Calculated properties

r²SCAN predicts that the aluminum–vacancy complex (Al_Ga–V_Ga) in wurtzite gallium nitride (overall spin moment 3 μB when the defect charge is 0, 2 μB when it is -1) (remark: the spin is unsure) has a mass-weighted displacement ΔQ between charge states 0 and -1 of 1.35 amu^½ Å and a largest atom displacement on changing charge state, 0/-1 of 0.07 Å.

HSE predicts that an O atom (bonded to 2 Zn at 1.97 to 2.04 Å and 1 In at 2.05 Å; 2.8 Å from the defect's centre; 5.5 Å into the amorphous InGaZn4O7 from the interface) at an O vacancy (charge +2; 5.5 Å into the amorphous InGaZn4O7 from the interface) in a stack of non-crystalline HfO₂ layer over a non-crystalline InGaZn₄O₇ underlayer (remark: one small model of the interface; includes a wider rearrangement of the stack) has a ground-state O partial charge from intrinsic atomic orbitals of -1.15 e.